First-principles data

At the transition-state theory on HSE06-D3(BJ)//r2SCAN+rVV10 level, the reaction O-H* + Ru(EtCp)2 → O-Ru(EtCp)* + EtCpH (Ru(EtCp)2 = bis(ethylcyclopentadienyl)ruthenium) at a full inhibitor layer of 1,2,4-triazole (bound by triazole + OH* → C2H2N3* + H2O; 3.4 per nm²), less one molecule per cell, on OH-terminated amorphous SiO2 (4.1 OH nm⁻²) (surface cell area 1.45 nm², p = 10 Pa) (remark: not checked against measurements; one patch of a glass that a learned potential made; the slab has a lower form; with estimated vibrations) shows a log10 of the net rate per site in s⁻¹, ignoring competing reactions (150 °C) of -21.9, a log10 of the net rate per site in s⁻¹, ignoring competing reactions (250 °C) of -18.3 and a log10 of the net rate per site in s⁻¹, ignoring competing reactions (350 °C) of -15.9.